First-principles data

* Br3F (Cmc2_1), at 2 gigapascals: SCAN+rVV10 computed VBM–CBM gap 1.4 eV
* Rh2O3(II)-type Ga2O3, ε = +2% along [001], all other strain components zero: HSE computed VBM–CBM gap 4.1 eV; vs experiment: unstrained Ga2O3 (C2/m): band gap 4.9 eV (direct)
* ClILi2 (I-42d), biaxially strained by +3% in the (001) plane, cell otherwise fixed: HSE computed VBM–CBM gap 5.3 eV
* As2Sr3 (P-3m1): B3PW91 computed VBM–CBM gap 1.5 eV
* GaI4NaRb2 (P2/m), at 1 gigapascals: B3LYP computed VBM–CBM gap 4.3 eV
* In3RhSc3Si2 (P-62m): HSE computed VBM–CBM gap 0.0 eV
* Sc2In2BN5 (R3m): GGA-PBEsol computed VBM–CBM gap 1.4 eV
* AgGaSTe (I2_12_12_1): MS-PBEl computed VBM–CBM gap 0.8 eV
* Cd3Ir2Pd (Cmmm): GGA-PBEsol computed VBM–CBM gap 0.0 eV
* CoNb10Rh (C2/m), +1.5% (100) biaxial strain: r²SCAN computed VBM–CBM gap 0.0 eV
* AuInPd4 (C2/m): vdW-DF-cx computed VBM–CBM gap 0.0 eV
* MgS2Zn (I-42d), +3% [110] uniaxial strain: WC computed VBM–CBM gap 2.5 eV
* GeHgIn2Sr (I4mm), -2.4% (110) biaxial strain: LDA computed VBM–CBM gap 0.0 eV
* CaF6Pd (R-3): GW (G0W0@r2SCAN) computed VBM–CBM gap 6.1 eV
* AuClCsRb (R3m): DD-r2SCANH computed VBM–CBM gap 4.6 eV
* cubic antiperovskite Sr3GeO (Pm-3m): r2SCANh computed VBM–CBM gap 0.4 eV